Computed values

ordered Zr0.25Ti0.75O2 (space group Cm, monoclinic), -3% biaxial strain in the (010) plane by PBEsol → computed band gap 2.21 eV
strontium cerate (space group P3m1, trigonal), -4.5% biaxial strain in the (0001) plane, other dimensions held by PBE → mean distance to the nearest neighbour 2.263 Å, shortest distance from Ce to its first shell of neighbours 2.156 Å, longest distance from Ce to its first shell of neighbours 2.480 Å
Ge2SeCTe5 (space group P3m1, trigonal) by r²SCAN (remark: doubtful: it includes the strain energy of another functional's geometry) → formation energy 0.54 eV per atom
Ti2CaSrO6 (space group P4/mmm, tetragonal), on the lattice of BaCaTi2O6 by r²SCAN → mean distance to the nearest neighbour 2.125 Å, mean distance from the Sr site to its 12 nearest neighbours 2.787 Å